Q: What does r2SCAN give for substitutional molybdenum on the niobium site (Mo(Nb)) (site 1 of 5) in TiNb₁₀ in No. 12 (1 in every 30 substituted)?
A: The lattice parameter a is 13.53 Å, the b lattice parameter is 4.708 Å, the c-axis lattice parameter is 7.094 Å, the average distance from the dopant site to its 8 nearest neighbors is 2.801 Å and the volume change per atom is -0.488 %.